Q: What does PBE+D3 give for the (001) surface of MgO in Fm-3m (4.3 Å film)?
A: The ionization energy is 5.3 eV.
Measurements on MgO (Fm-3m) find an ionisation energy of 6.7 eV (MIES).

Task: estimate the DFT (LDA) result for a (110)-oriented B2 W0.5Mo0.5 surface (17.9 Å film).
Answer: work function 5.0 eV

Task: estimate the DFT-PBE result for GaAl2 in C2/m.
Answer: lattice constant a 14.90 Å, lattice constant b 2.968 Å, lattice constant c 4.890 Å, density 3.979 g/cm³, mean distance to the nearest neighbour 2.852 Å and β of the conventional cell 107.3 °

Task: estimate the DFT-r2SCAN result for P substituting for Si (site 6 of 8) in GeSi4 in Cm (1 in 24) (remark: doubtful).
Answer: lattice constant a 12.81 Å

Task: estimate the DFT-PBE result for rhombohedral SnIn3Au2 in R3m.
Answer: density of states within about 0.4 eV of the Fermi level 0.367 states/eV per atom

Task: estimate the DFT-PBEsol result for monoclinic YKSO in P2/m.
Answer: hole mass (harmonic mean over directions) 0.523 m_e, shear modulus (Hill average) 37.62 GPa, Young's modulus (Hill average) 91.64 GPa, highest zone-centre vibration of the computed cell 439.2 cm⁻¹, Poisson's ratio (Hill average) 0.218 and longitudinal speed of sound in a polycrystal 5.545 km/s

Task: estimate the PBE+D3 result for a sheet of InTe in P63/mmc (3 layers).
Answer: ionization energy 4.9 eV

Q: What does DFT-r2SCAN give for a (11-20)-oriented rhombohedral sodium bismuth sulfide surface in R-3m (8.1 Å film)?
A: The surface energy is 0.4 J/m2.

Task: estimate the DFT-r2SCAN result for a (010)-oriented orthorhombic CsNC surface in Amm2 (14.4 Å film).
Answer: ionization energy 6.0 eV

Q: What does DFT-r2SCAN give for a (11-20)-oriented trigonal ordered Cd0.5Hg0.5Te surface in P3m1 (9.2 Å film)?
A: The theoretical smallest direct gap is 1.516 eV.

Task: estimate the DFT-PBE result for Zn_Al (next to 11 Al, 2 Cu and 2 Ir) in orthorhombic Al8Cu3Ir in C222 (12.5% Zn).
Answer: lattice constant a 4.926 Å, lattice constant b 8.607 Å, lattice constant c 8.625 Å, mean distance from the doped site to its 15 nearest neighbours 2.962 Å and change in volume per atom 0.003 %

Task: estimate the rSCAN result for a (11-20)-oriented α-lithium metaaluminate surface in R-3m (5.6 Å film) (remark: doubtful: it includes the strain energy of another functional's geometry).
Answer: surface energy 2.2 J/m2

Q: What does DFT-PBEsol give for a (11-20)-oriented rhombohedral ordered Hf0.5Ti0.5CoSb surface in R3m (6.3 Å film)?
A: The mean distance to the nearest neighbour is 2.466 Å, the distance between the film's outermost nuclei is 4.534 Å and the shortest distance between two atoms is 2.311 Å.

Task: estimate the AM05 result for a (001)-oriented monoclinic GeSi2 surface in C2/c (16.2 Å film, hydrogen-capped).
Answer: ionization energy 4.3 eV

Task: estimate the DFT-PBEsol result for a (110)-oriented B2 cobalt aluminide surface (8.0 Å film).
Answer: density of states within about 0.2 eV of the Fermi level 0.709 states/eV per atom

Q: What does DFT-PBEsol give for the (010) surface of Cs2Te in Pnma (8.6 Å film)?
A: The ionization energy is 3.1 eV.
When Cs2Te (Pnma) is measured, the ionisation energy is 3.5 eV (photoemission threshold).

Task: estimate the PBE+D3(BJ) result for β-gallium(II) selenide in P63/mmc.
Answer: lattice constant a 3.770 Å and lattice constant c 15.96 Å
In the lab, GaSe (P63/mmc) shows a = 3.755, c = 15.94 Å (hexagonal).

Task: estimate the DFT-PBE result for Vac_Hf⁰ in a sheet of HfSSe (36-atom cell).
Answer: theoretical widest gap near the Fermi level 0.965 eV and theoretical gap between filled and empty levels 0.056 eV

Task: estimate the DFT-PBE result for SrCaF4 in R-3m.
Answer: volume 15 Å³/atom

Q: What does vdW-DF-C09 give for a (010)-oriented orthorhombic TiTaO4 surface in Cmmm (3.4 Å film)?
A: The electron affinity is 5.4 eV.

Q: What does PET-OMAD-S (machine-learned potential) give for trigonal GaIn2Te2Se in P3m1?
A: The volume is 26 Å³/atom.

Task: estimate the DFT-PBEsol result for In_Al in zinc-blende aluminum antimonide (1 in 16).
Answer: theoretical widest gap near the Fermi level 1.132 eV and theoretical gap between filled and empty levels 1.132 eV
When undoped AlSb (F-43m) is measured, the band gap is 1.6 eV (300 K).

Task: estimate the rVV10 result for a nanosheet of 3R-MoSSe (2 layers) (remark: doubtful).
Answer: ionization energy 4.7 eV

Q: What does PET-MAD-S 1.6 (machine-learned potential) give for monoclinic ordered In0.6Ga0.4P0.6As0.4 in Cm?
A: The elastic Debye temperature is 303.6 K.